Calculated properties

With r2SCAN, we obtain for substitutional Cr on the Zr site in t-ZrO2 (remark: this charge state isn't settled) a Cr local moment for q = +1 (PAW sphere) of 0.95 μ_B, a Cr local moment for q = 0 (PAW sphere) of 1.81 μ_B, a Cr local moment for q = -1 (PAW sphere) of 2.65 μ_B and a Cr local moment for q = -2 (PAW sphere) of 3.34 μ_B.

With r2SCAN, we obtain for Cr at an interstitial site in GaP (remark: a lower state may be missing) a Cr local moment for q = 0 (PAW sphere) of 3.12 μ_B and a Cr local moment for q = -1 (PAW sphere) of 2.71 μ_B.